- W2AlGaS8 [Cm]: PBEsol DOS within ~0.4 eV of EF 0.190 states/eV per atom, Hill-averaged shear modulus GH 44.18 GPa, Young's modulus E in the Hill approximation 107.6 GPa, highest Gamma-point phonon wavenumber of the calculated cell 435.8 cm⁻¹, mixing enthalpy with respect to C2/m WAlS4 and C2/m WGaS4 1.129 meV atom⁻¹, ν_VRH 0.218